Computed values

[r²SCAN+rVV10] HoBiSe3 (R3m) (remark: 4f moments left out): magnetic moment = 0.00 Bohr magnetons per atom